Q: What does r2SCAN+rVV10 give for the Mg7Au2In(105) surface (P4/mmm)?
A: The surface energy σ is 0.79 J m⁻².

Task: estimate the r2SCAN+U result for In3VO6 (Ia-3).
Answer: D_calc 6.56 g/cm³ and energy above the lowest-energy combination of other phases 33 meV atom⁻¹